| Formula | Symmetry | System | Theory | S at carrier concentration 1e+18 cm⁻³ and T = 900 K [μV K⁻¹] | S at carrier concentration 1e+19 cm⁻³ and T = 900 K [μV K⁻¹] | S at carrier concentration 1e+20 cm⁻³ and T = 900 K [μV K⁻¹] |
|---|---|---|---|---|---|---|
| CdAlBiTe | R3m | holes | HSE06 + spin-orbit coupling | -31 | 188 | 144 |